Calculated properties

PtV2Te6, neutral platinum-on-vanadium antisite defect (Pt_{V}) in a sheet, 27 atoms per supercell by HSE06 (remark: doubtful) -> work function 5.10 eV
ZrRhAu [I4mm], (110) surface plane, 12.1 Å thin film by r2SCAN+SOC -> work function 4.26 eV
Y3ZnGa2, thin film exposing the (110) face, approximately 10 Å thick, with Sn on the outermost Ga sites by HSE06 -> work function 3.88 eV
Zr2FeIn, (110) film, about 9 Å thick (on the ordered crystal's own axes), with Ga for the outermost In by PBEsol -> work function 3.97 eV
TaCu2Al [P4/mmm], (110) surface plane, 6.1 Å thin film by optB88-vdW -> work function 4.33 eV
In4Sn5 [C2/m], (010) surface plane, 7.2 Å thin film by r2SCAN+SOC -> work function 4.11 eV
MgYTl [P-62m], (10-10) surface plane, 19.4 Å thin film by vdW-DF-C09 -> work function 2.94 eV
Zr2Co2Sn [P4/mbm], (100) surface plane, 10.6 Å thin film by PBEsol -> work function 3.54 eV
AuAl [I4/mcm], (101) surface plane, 10.5 Å thin film by HSE06 -> work function 4.09 eV
MgRhNiIn [F-43m], (110) surface plane, 4.4 Å thin film by r2SCAN+rVV10 -> work function 4.02 eV
TaB2 (tantalum diboride) [I41/amd], (100) surface plane, 7.9 Å thin film by r2SCAN+rVV10 -> work function 5.15 eV [observed: TaB2 (P6/mmm): work function = 4.09 eV (298 K)]
rock-salt tin arsenide [Fm-3m], (110) surface plane, 12.1 Å thin film by r²SCAN -> work function 4.61 eV
V4Rh5 [I4/mmm], (110) surface, 11.3 Å film by LDA -> work function 4.56 eV
TaWS2Se2, As substituting for Se (next to 1 Ta and 2 W) in a sheet, 1 in 12 by r2SCAN+SOC (remark: doubtful) -> work function 5.81 eV
Rb2Ni3S4 [Fmmm], (110) surface plane, 7.5 Å thin film by WC -> work function 3.65 eV
Mg2ScPd [F-43m], (110) surface plane, 7.1 Å thin film by r²SCAN -> work function 3.79 eV
Rh4NiZn, thin film exposing the (100) face, ≈13-Å-thick layer with the outermost Ni substituted by Pt, indices in the ordered crystal's lattice basis by HSE06 -> work function 5.00 eV
Co2PdNi [I-4m2], (100) surface, 3.6 Å film by BLYP -> work function 4.28 eV
V3Zn2N [P4132], (001) surface plane, 8.1 Å thin film by AM05 -> work function 3.39 eV
V10Mn [C2/m], (001) surface plane, 9.7 Å thin film by HSE06 -> work function 3.91 eV
As2Te3 (arsenic telluride), neutral arsenic-on-tellurium antisite defect (AsTe) (6-fold site) in a sheet, 35 atoms per supercell by WC -> work function 4.90 eV
LuRe2 [P63/mmc], (10-10) surface plane, 13.8 Å thin film by HSEsol -> work function 3.41 eV
Pd8Au3 [C2/m], (100) surface plane, 8.5 Å thin film by SG4 -> work function 4.93 eV
GeS, N substituting for S in a sheet, 6.25% N by PBEsol (remark: doubtful: a missing or small moment may come from starting with too little spin, or none) -> work function 5.90 eV
Co4CuGa5 [P4/mmm], (110) surface plane, 8.0 Å thin film by HSE06 (remark: doubtful) -> work function 4.50 eV
CuBiSeTe, neutral selenium-on-copper antisite defect (SeCu) in a sheet, 32 atoms per supercell by r²SCAN (remark: doubtful) -> work function 4.79 eV
MgSc2In [Pmmm], (110) surface, 5.2 Å film by SG4 -> work function 3.70 eV
ZrPtGe [Pnma], (010) surface, 7.9 Å film by rVV10 -> work function 4.56 eV
MnIr2Al4, thin film exposing the (0001) face, ~13 Å thick, indexed on the ordered crystal's axes by HSE03 -> work function 4.00 eV
HfIrGe [Pnma], (100) surface, 6.5 Å film by r²SCAN -> work function 3.18 eV
NbSiSe [P4/nmm], isolated sheet, 2 monolayers by LDA -> work function 4.81 eV
Zn3Al [P4/mmm], (110) surface plane, 5.9 Å thin film by r²SCAN -> work function 4.46 eV